Simulation summary

formula  symmetry  method  result
orthorhombic CuLaCa2Se4  Cmcm  r2SCAN+rVV10  density of states effective mass for electrons 0.49 m0; effective density of states at the conduction band edge at 300 K 8.5e+18 per cm³; CB1–CB2 separation 0.31 eV; hole effective mass mh* 0.90 m0; mh* (DOS) 1.2 m0; NV (300 K) 3.2e+19 per cm³
Cr2FeAl  F-43m  r²SCAN  density of states effective mass for electrons 2.7 m0; effective density of states at the conduction band edge at 300 K 1.1e+20 per cm³; energy separation to the next conduction band of the same spin 0.50 eV; separation between the spin-up and spin-down conduction band minima 0.47 eV; hole effective mass mh* 2.4 m0; mh* (DOS) 8.0 m0